First-principles data

| Crystal | Case | Method | Remark | Initial-state In 1s core-level shift (CLS) from the mean In binding energy in the defect-free film [eV] | Change in the atom's initial-state In 1s binding energy on introducing the defect [eV] |
|---|---|---|---|---|---|
| amorphous InGaZnO4 | In atom (bonded to 6 O; 3.57 Å from the defect) at interstitial H (charge -1; as H on metal; nearest metals Zn at 1.6 Å, Zn at 1.7 Å, Zn at 3.0 Å, Ga at 3.1 Å and Zn at 3.2 Å) | r2SCAN | not checked against measurements; a learned potential made the glass; usually not the lowest form at this charge; without the cell's charged background, about 0.2 eV higher per unit of positive charge; with the core hole its sign may differ | -0.55 | 0.04 |